compound & space group & theory & elastic shear modulus [GPa] & Young's modulus (Y) [GPa] \\
\hline
mercury niobium oxide HgNb2O6 & Pbcn & r2SCAN+rVV10 & 41 & 113 \\
MnRuAs & P-62m & r2SCAN & 74 & 195 \\
cesium sodium aluminum fluoride Cs2NaAlF6 & Fm-3m & r2SCAN & 18.4 & 48.5 \\
Mg12Cd2Zn4Ni3O21 & P-3m1 & r2SCAN+U & 104 & 260 \\
MnIr2Ga2 & P-3m1 & r2SCAN & 58 & 157 \\
Ta2OsIr & P4/mmm & PBEsol & 88 & 240 \\
zinc aluminum selenide ZnAl2Se4 & Imma & r2SCAN & 38 & 95 \\
BaPbSn intermetallic & Pnma & r2SCAN+rVV10 & 15 & 38 \\
MoAgAsS & R3m & r2SCAN+rVV10 & 41 & 108 \\
Ti7Ru6Os3Sb4 & R-3m & r2SCAN & 105 & 270 \\
YbCd7Al4As4S8 & R3m & r2SCAN+rVV10 & 18 & 51 \\
Cu3FeRh4O9 & R3m & r2SCAN+U & 50 & 139 \\